Calculated properties

We ran r²SCAN on Zn₂IrLa₂ in C2/m and found that its elastic constant (C46) is 3.6 GPa. When SnBi₂S₄ in C2/m is calculated with r2SCAN+rVV10, the mean electron effective mass is 0.29 m_e. We ran r²SCAN on SrScBS4 in P21/m and found that its mean electron effective mass is 1.10 m_e. We ran r²SCAN on Pt₂Pd₃Fe₃ in Pmmm and found that its states at Fermi level with spin-orbit coupling is 0.56 per eV per atom. When Au₃Cu₂Ti in P4/mmm is calculated with r²SCAN, the interband ε2 (3 eV) is 12 and the interband ε2 (5 eV) is 6.3. We ran r2SCAN+rVV10 on K2Sc2Sb2O in I4/mmm and found that its electrons per atom (filled shells, Sb 5p) is 4.3, its band centre from the Fermi level (filled shells, Sb 5p) is -1.64 eV, its electrons per atom (filled shells, O 2p) is 5.0 and its band centre from the Fermi level (filled shells, O 2p) is -4.61 eV. We ran r²SCAN on Sr₅Ge₂N₆ in C2/c and found that its hole mass (at 25° from a) is 0.90 m_e, its hole mass (at 25° from the normal to the ab plane) is 3.1 m_e and its hole mass (along b) is 6.8 m_e. When LaIr3Si2 in Imma is calculated with r²SCAN, the computed band gap with spin-orbit coupling is 0.00 eV. When Os₃YO₉ in P2₁/m is calculated with r²SCAN, the volume is 11.8 Å³/atom. We ran r2SCAN+rVV10 on LaCuTe2 in P21/c and found that its states at Fermi level with spin-orbit coupling is 0.006 per eV per atom. We ran r²SCAN on PtPd₂B in Imm2 and found that its formation energy is -0.24 eV/atom. When BiPd₅Te in P4/mmm is calculated with r²SCAN, the interband ε2 (0.5 eV) is 44, the interband ε2 (0.75 eV) is 32, the interband ε2 (1 eV) is 22, the interband ε2 (1.25 eV) is 24, the interband ε2 (1.5 eV) is 25 and the interband ε2 (2 eV) is 14. We ran r²SCAN on Mg₃CaO₄ in Cmmm and found that its mean electron effective mass is 0.37 m_e. We ran r2SCAN+rVV10 shifted to the HSE06 gap on IrTaSe₄ in Pmn2₁ and found that its refractive index at long wavelengths is 3.74, its electronic permittivity is 14.0, its refractive index at 589 nm is 3.76, its birefringence at long wavelengths is 1.193, its birefringence at 589 nm is 0.200 and its onset of direct absorption at 1 per μm is 0.76 eV. When SnGaMg₆ in P4/mmm is calculated with r²SCAN, the volume is 21.2 Å³/atom. We ran r²SCAN on CuPt₃Sr₂Ge₄ in P4̄m2 and found that its nearest neighbours (Cu–Ge) is 2.53 Å, its nearest neighbours (Pt–Ge) is 2.53 Å and its nearest neighbours (Sr–Pt) is 3.33 Å. When GaCoGe₂ in Cmcm is calculated with r²SCAN, the wavelength (dip in reflectance) is 510 nm and the reflectance (dip in reflectance) is 54 %. We ran r²SCAN on Rh₄TiSc₃ in P4/mmm and found that its mean Bader basin volume (Sc) is 10.1 Å³, its mean Bader basin volume (Ti) is 9.6 Å³ and its mean Bader basin volume (Rh) is 22.3 Å³. We ran r²SCAN on Sc3Ir4Ga in Pmmm and found that its plasma frequency is 1.70 eV, its rms Fermi velocity is 3.97 ×10⁵ m/s, its resistivity times mean free path is 78.5 ×10⁻¹⁶ Ω m², its lowest plasma frequency is 1.36 eV, its highest plasma frequency is 2.20 eV and its resistivity times mean free path along best axis is 44.6 ×10⁻¹⁶ Ω m². When BaCuHgF6 in C2 is calculated with r²SCAN, the volume is 16.8 Å³/atom. When La3CuGa3Ge2 in P-62m is calculated with r²SCAN, the interband ε2 (0.5 eV) is 24, the interband ε2 (0.75 eV) is 31, the interband ε2 (1 eV) is 50, the interband ε2 (1.25 eV) is 36, the interband ε2 (1.5 eV) is 27 and the interband ε2 (2 eV) is 35. When SnIn₂Se₃ in P2₁/m is calculated with r2SCAN+rVV10, the hole density of states mass is 1.3 m_e, the effective density of valence states at 300 K is 3.5e+19 per cm³ and the distance to the next valence band is 0.43 eV. We ran r2SCAN+rVV10 on U₃Rb₂Se₈ in C2/m and found that its field gradient Vzz (Rb) is -2.95 ×10²¹ V/m², its field gradient's asymmetry (Rb) is 0.11, its quadrupole coupling size (Rb) is 9.51 MHz and its highest NQR line (Rb) is 4.76 MHz. We ran r²SCAN on Pt₃PdMg₄ in R3̄m and found that its nearest neighbours (Mg–Pd) is 2.72 Å and its nearest neighbours (Mg–Pt) is 2.72 Å. When Ir₂NbTaLa in I4̄m2 is calculated with r²SCAN, the volume is 21.3 Å³/atom. When GaSrBaGeN in P2₁/m is calculated with r2SCAN+rVV10, the electrons per atom (filled shells, Ge 4s) is 1.5, the band centre from the valence band top (filled shells, Ge 4s) is -7.90 eV, the electrons per atom (filled shells, Ge 4p) is 3.6, the band centre from the valence band top (filled shells, Ge 4p) is -1.63 eV, the electrons per atom (filled shells, N 2p) is 4.5 and the band centre from the valence band top (filled shells, N 2p) is -2.34 eV. When ZnCoNaH₆ in P312 is calculated with r²SCAN, the hole mass (in the ab plane) is 2.6 m_e and the hole mass (along c) is 9.2 m_e. When In₅NiCa in P4/mmm is calculated with r²SCAN, the electrons per atom (filled shells, Ni 3d) is 8.9, the band centre from the Fermi level (filled shells, Ni 3d) is -1.92 eV, the electrons per atom (filled shells, In 5s) is 1.2, the band centre from the Fermi level (filled shells, In 5s) is -5.55 eV, the electrons per atom (filled shells, In 5p) is 2.2 and the band centre from the Fermi level (filled shells, In 5p) is -3.18 eV. We ran r²SCAN on InPdZr in P6̄2m and found that its mean Bader basin volume (Zr) is 15.3 Å³, its mean Bader basin volume (Pd) is 22.5 Å³ and its mean Bader basin volume (In) is 20.5 Å³. We ran r²SCAN on GaAu₅Cu₂ in I4/mmm and found that its states at the Fermi level per eV per atom of its element (Cu 3d) is 0.11, its states at the Fermi level per eV per atom of its element (Au 5d) is 0.097, its states at the Fermi level per eV per atom of its element (Ga 4s) is 0.12 and its states at the Fermi level per eV per atom of its element (Ga 4p) is 0.45. We ran r2SCAN+rVV10 on ordered Sr₀.₅Ca₀.₅I₂ in P2/m and found that its electron mass within layers is 0.56 m_e, its electron density of states mass is 0.90 m_e, its effective density of conduction states at 300 K is 2.1e+19 per cm³, its distance to the next conduction band is 0.14 eV, its hole mass is 0.91 m_e and its hole mass within layers is 1.9 m_e. When Ga₂Co₄Nb₃ in P3̄m1 is calculated with r²SCAN, the colour CIELAB (L*) is 80, the colour CIELAB (a*) is 0.00, the colour CIELAB (b*) is -3 and the colour CIELAB (C*) is 3.